DFT results

Ba5Ge2Si (space group I4/mcm) was studied in r2SCAN, where its unscreened plasma energy of free electrons equals 1.36 eV, its least unscreened plasma energy over polarisations equals 0.85 eV, its lowest plasmon equals 9.42 eV, its sunlight absorbed by an opaque piece equals 58 %, its daylight through a 10 nm film equals 32 % and its width of hyperbolic range equals 0.00 eV.